We ran r²SCAN+rVV10 on trigonal CsRb$_3$K$_2$Bi$_2$ (space group P3m1, trigonal) and found that its enthalpy of formation is -0.51 eV atom⁻¹.

When orthorhombic Ba$_4$CoTi$_2$O$_{10}$ (space group Cmce, orthorhombic) is calculated with r²SCAN+U, the enthalpy of formation is -2.95 eV atom⁻¹.